DFT results

| Crystal | Symmetry | System | Theory | Result | measured |
|---|---|---|---|---|---|
| Zr7Ni3 | P63mc | - | r2SCAN meta-GGA | crystal density 6.91 g/cm³; decomposition energy (negative if stable) 12 meV atom⁻¹; E_coh per atom 5.64 eV per atom; DOS at the Fermi level 1.064 per eV per atom | - |
| CaTi2SnO6 | P2_1/m | no spin | r2SCAN meta-GGA | crystal density 5.01 g/cm³; E_coh per atom 6.07 eV per atom | - |
| ZnGaPS | Pmm2 | - | r2SCAN meta-GGA | crystal density 4.10 g/cm³; decomposition energy (negative if stable) 87 meV atom⁻¹; E_coh per atom 3.33 eV per atom | - |
| V8O | P42/mnm | - | r2SCAN meta-GGA | crystal density 6.31 g/cm³; decomposition energy (negative if stable) -31 meV atom⁻¹; E_coh per atom 5.01 eV per atom; DOS at the Fermi level 0.80 per eV per atom | - |
| alpha-BaZr(PO4)2 | C2/m | - | r2SCAN+rVV10 | crystal density 3.94 g/cm³; decomposition energy (negative if stable) -11 meV atom⁻¹; E_coh per atom 6.29 eV per atom | - |
| MnAl5 | C2/m | - | r2SCAN meta-GGA | crystal density 3.46 g/cm³; decomposition energy (negative if stable) 47 meV atom⁻¹; E_coh per atom 3.64 eV per atom; DOS at the Fermi level 0.47 per eV per atom | - |
| Ni2HfO4 | Fd-3m | - | r2SCAN+U | crystal density 7.59 g/cm³; decomposition energy (negative if stable) 130 meV atom⁻¹ | - |
| Fe5Sb4 | Imm2 | - | r2SCAN meta-GGA | crystal density 8.13 g/cm³; decomposition energy (negative if stable) 113 meV atom⁻¹; E_coh per atom 3.61 eV per atom; DOS at the Fermi level 0.35 per eV per atom | - |
| WP (tungsten monophosphide) | I4_1md | - | r2SCAN meta-GGA | crystal density 12.32 g/cm³; E_coh per atom 6.06 eV per atom; DOS at the Fermi level 0.528 per eV per atom | WP (MnP type, Pnma): density = 12.06 g/cm³ (direct density measurement) |
| B2 RhZn | - | - | r2SCAN meta-GGA | crystal density 10.50 g/cm³; decomposition energy (negative if stable) -40 meV atom⁻¹; E_coh per atom 3.89 eV per atom; DOS at the Fermi level 0.47 per eV per atom | - |
| Sr2Rh2Si | C2/c | - | r2SCAN meta-GGA | crystal density 6.00 g/cm³; decomposition energy (negative if stable) 11 meV atom⁻¹; E_coh per atom 4.46 eV per atom; DOS at the Fermi level 0.53 per eV per atom | - |
| BiInO3 (bismuth indate) | Pnma | - | r2SCAN+rVV10 | crystal density 9.08 g/cm³; decomposition energy (negative if stable) 23 meV atom⁻¹; E_coh per atom 4.35 eV per atom | - |